Simulation summary

formula  space group  system  method  surface oxygen vacancy formation energy [eV]
ZnMnGe₂O₆  C2/c  -  r²SCAN+U  3.32
Ni₇O₈  Fm3̄m  element: O  r²SCAN+U  2.18
SrBiVO₅  Pbca  element: O, face: (0 1 0)  r²SCAN+U  4.77
BaZn₂(PO₄)₂  P2₁/c  -  r2SCAN  3.98
nickel tungsten oxide (NiWO₄)  P2/c  element: O, u: W 0  r²SCAN+U with 0 eV on W  5.15
rhombohedral cadmium metastannate  -  element: O, face: (0 1 2)  r2SCAN  2.21
monocalcium dialuminate (CaAl₄O₇)  C2/c  -  r2SCAN  6.24
Sc₄In₂O₉  P3̄c1  -  r2SCAN  3.80